Computed values

r2SCAN+D4 run on BaSrSe2O6 (R-3) (remark: without LO-TO splitting) finished: highest zone-center phonon frequency = 797 cm⁻¹